{"compound": "Ca2PtSn", "space_group": "Cmc2_1, orthorhombic", "method": "r2SCAN meta-GGA", "E_f [eV atom⁻¹]": -0.88}
{"compound": "NbCu2", "space_group": "I4/mmm", "method": "DFT (PBEsol)", "E_f [eV atom⁻¹]": 0.06}
{"compound": "Sr4Al2Ge2AsP", "space_group": "Pm, monoclinic", "method": "MACE-MPA-0 (machine-learned potential)", "E_f [eV atom⁻¹]": -0.71}
{"compound": "Ba2SrO3", "space_group": "C2/m, monoclinic", "system": "C2/m order", "method": "r2SCAN meta-GGA", "E_f [eV atom⁻¹]": -2.86}